Simulation summary

Calculations on the gas-phase protolysis Mo(N(CH3)2)4 + (CH3)3CNH2 → Mo((CH3)3CNH)(N(CH3)2)3 + HN(CH3)2 with ωB97M-V//ωB97X-D3(BJ) yield a ratio of the Eckart tunneling-corrected to the uncorrected rate constant for the highest TS at 100 °C of 1.4, a ratio of the Eckart tunneling-corrected to the uncorrected rate constant for the highest TS at 200 °C of 1.2, a ratio of the Eckart tunneling-corrected to the uncorrected rate constant for the highest TS at 300 °C of 1.1 and a ratio of the Eckart tunneling-corrected to the uncorrected rate constant for the highest TS at 400 °C of 1.1.
Calculations on the gas-phase reaction Ti(CH3)Cl3 + HI → Ti(CH3)Cl2I + HCl with ωB97M-V//ωB97X-D3(BJ) yield a ratio of the Eckart tunneling-corrected to the uncorrected rate constant for the highest TS at 100 °C of 1.2, a ratio of the Eckart tunneling-corrected to the uncorrected rate constant for the highest TS at 200 °C of 1.1, a ratio of the Eckart tunneling-corrected to the uncorrected rate constant for the highest TS at 300 °C of 1.1 and a ratio of the Eckart tunneling-corrected to the uncorrected rate constant for the highest TS at 400 °C of 1.1.
Calculations on the gas-phase reaction Ti(OH)F3 + H2O → Ti(OH)2F2 + HF with ωB97M-V//ωB97X-D3(BJ) yield a ratio of the Eckart tunneling-corrected to the uncorrected rate constant for the highest TS at 100 °C of 1, a ratio of the Eckart tunneling-corrected to the uncorrected rate constant for the highest TS at 200 °C of 1, a ratio of the Eckart tunneling-corrected to the uncorrected rate constant for the highest TS at 300 °C of 1 and a ratio of the Eckart tunneling-corrected to the uncorrected rate constant for the highest TS at 400 °C of 1.
With ωB97M-V//ωB97X-D3(BJ), we obtain for the gas-phase reaction Hf(CH3O)Cl3 + CH3OH → Hf(CH3O)2Cl2 + HCl a ratio of the Eckart tunneling-corrected to the uncorrected rate constant for the highest TS at 100 °C of 1, a ratio of the Eckart tunneling-corrected to the uncorrected rate constant for the highest TS at 200 °C of 1, a ratio of the Eckart tunneling-corrected to the uncorrected rate constant for the highest TS at 300 °C of 1 and a ratio of the Eckart tunneling-corrected to the uncorrected rate constant for the highest TS at 400 °C of 1.
Calculations on the gas-phase protolysis SiHCl3 + (CH3)3CNH2 → SiHCl2NHC(CH3)3 + HCl with ωB97M-V//ωB97X-D3(BJ) yield a ratio of the Eckart tunneling-corrected to the uncorrected rate constant for the highest TS at 100 °C of 1, a ratio of the Eckart tunneling-corrected to the uncorrected rate constant for the highest TS at 200 °C of 1, a ratio of the Eckart tunneling-corrected to the uncorrected rate constant for the highest TS at 300 °C of 1 and a ratio of the Eckart tunneling-corrected to the uncorrected rate constant for the highest TS at 400 °C of 1.
With ωB97M-V//ωB97X-D3(BJ), we obtain for the gas-phase ligand-exchange reaction ReF6 + AlCl3 → ReClF5 + AlCl2F a ratio of the Eckart tunneling-corrected to the uncorrected rate constant for the highest TS at 100 °C of 1, a ratio of the Eckart tunneling-corrected to the uncorrected rate constant for the highest TS at 200 °C of 1, a ratio of the Eckart tunneling-corrected to the uncorrected rate constant for the highest TS at 300 °C of 1 and a ratio of the Eckart tunneling-corrected to the uncorrected rate constant for the highest TS at 400 °C of 1.
Calculations on the gas-phase ligand-exchange reaction WBr5 + TiCl4 → WBr4Cl + TiBrCl3 with ωB97M-V//ωB97X-D3(BJ) yield a ratio of the Eckart tunneling-corrected to the uncorrected rate constant for the highest TS at 100 °C of 1, a ratio of the Eckart tunneling-corrected to the uncorrected rate constant for the highest TS at 200 °C of 1, a ratio of the Eckart tunneling-corrected to the uncorrected rate constant for the highest TS at 300 °C of 1 and a ratio of the Eckart tunneling-corrected to the uncorrected rate constant for the highest TS at 400 °C of 1.
Calculations on the gas-phase ligand-exchange reaction IrCl3 + SiH2I2 → IrCl2I + SiH2ClI with ωB97M-V//ωB97X-D3(BJ) yield a ratio of the Eckart tunneling-corrected to the uncorrected rate constant for the highest TS at 100 °C of 1, a ratio of the Eckart tunneling-corrected to the uncorrected rate constant for the highest TS at 200 °C of 1, a ratio of the Eckart tunneling-corrected to the uncorrected rate constant for the highest TS at 300 °C of 1 and a ratio of the Eckart tunneling-corrected to the uncorrected rate constant for the highest TS at 400 °C of 1.
Calculations on vapor-phase SiHCl insertion into a bond of SiH(CH3)3 producing CH3SiH(CH3)SiHClCH3 with ωB97M-V//ωB97X-D3(BJ) yield a ratio of the Eckart tunneling-corrected to the uncorrected rate constant for the highest TS at 100 °C of 1.1, a ratio of the Eckart tunneling-corrected to the uncorrected rate constant for the highest TS at 200 °C of 1.1, a ratio of the Eckart tunneling-corrected to the uncorrected rate constant for the highest TS at 300 °C of 1 and a ratio of the Eckart tunneling-corrected to the uncorrected rate constant for the highest TS at 400 °C of 1.
Calculations on the gas-phase ligand-exchange reaction SiF3CH3 + Al(CH3)3 → SiF2(CH3)2 + Al(CH3)2F with ωB97M-V//ωB97X-D3(BJ) yield a ratio of the Eckart tunneling-corrected to the uncorrected rate constant for the highest TS at 100 °C of 1, a ratio of the Eckart tunneling-corrected to the uncorrected rate constant for the highest TS at 200 °C of 1, a ratio of the Eckart tunneling-corrected to the uncorrected rate constant for the highest TS at 300 °C of 1 and a ratio of the Eckart tunneling-corrected to the uncorrected rate constant for the highest TS at 400 °C of 1.
With ωB97M-V//ωB97X-D3(BJ), we obtain for the gas-phase abstraction ScCp2Cl + CH3 → ScCp2 + CH3Cl a ratio of the Eckart tunneling-corrected to the uncorrected rate constant for the highest TS at 100 °C of 1, a ratio of the Eckart tunneling-corrected to the uncorrected rate constant for the highest TS at 200 °C of 1, a ratio of the Eckart tunneling-corrected to the uncorrected rate constant for the highest TS at 300 °C of 1 and a ratio of the Eckart tunneling-corrected to the uncorrected rate constant for the highest TS at 400 °C of 1.
With ωB97M-V//ωB97X-D3(BJ), we obtain for the gas-phase ligand exchange SiBr4 + SiH2I2 → SiBr3I + SiH2BrI a ratio of the Eckart tunneling-corrected to the uncorrected rate constant for the highest TS at 100 °C of 1, a ratio of the Eckart tunneling-corrected to the uncorrected rate constant for the highest TS at 200 °C of 1, a ratio of the Eckart tunneling-corrected to the uncorrected rate constant for the highest TS at 300 °C of 1 and a ratio of the Eckart tunneling-corrected to the uncorrected rate constant for the highest TS at 400 °C of 1.
Calculations on the gas-phase reaction Ti(N(CH3)2)4 + SiH3NHSiH3 → Ti(N(SiH3)2)(N(CH3)2)3 + HN(CH3)2 (second reactant: a molecular model of an imide bridge; surface modeled: silicon nitride) with ωB97M-V//ωB97X-D3(BJ) yield a ratio of the Eckart tunneling-corrected to the uncorrected rate constant for the highest TS at 100 °C of 1, a ratio of the Eckart tunneling-corrected to the uncorrected rate constant for the highest TS at 200 °C of 1, a ratio of the Eckart tunneling-corrected to the uncorrected rate constant for the highest TS at 300 °C of 1 and a ratio of the Eckart tunneling-corrected to the uncorrected rate constant for the highest TS at 400 °C of 1.